First-principles data

r2SCAN+D3(BJ) gives the (100) surface plane of β-gallium oxide (film 12.1 angstroms in thickness) (remark: doubtful: it includes the strain energy of another functional's geometry) a γ_surf of 0.93 J/m^2. As measured, MoSe2 (P63/mmc) has a band gap of 1.1 eV (layer-type). HSE06 gives 2H-MoSe2 (space group P63/mmc) a calculated maximum bandgap in the neighbourhood of the Fermi energy of 1.225 eV and a calculated gap between the highest occupied and lowest unoccupied levels of 1.225 eV. optB88-vdW predicts that RuIr2NiSi8 (space group Cmmm) (remark: doubtful: it includes the strain energy of another functional's geometry) has an E_form of -0.29 eV per atom. PBEsol predicts that Cd2 F1 N1 (space group R-3m) has a unit-cell parameter a of 3.440 angstrom, a cell length c of 16.53 angstrom, a crystallographic density D_x of 7.582 g/cc, an avg. NN distance r_NN of 2.363 angstrom and a closest atom–atom distance of 2.303 angstrom. PBEsol+D3 predicts that the (100) surface plane of orthorhombic magnesium silicon nitride (space group Pna21) (film 10.6 angstroms in thickness) (remark: doubtful: it includes the strain energy of another functional's geometry) has a γ_surf of 2.46 J/m^2. rSCAN predicts that B2 Nb3 (space group P4/mbm) has a DOS near E_F (about ±0.4 eV) of 0.295 states/eV per atom. PBE0@PBE gives a nanosheet of Cl3 I3 Sb2 (space group P31m) (1-layer-thick film) (remark: doubtful) an IP of 7.77 eV. PBEsol predicts that C4 Mo1 Si3 (space group P-43m) (remark: not the ground state) has a spin polarisation near the Fermi level of 6.49 %.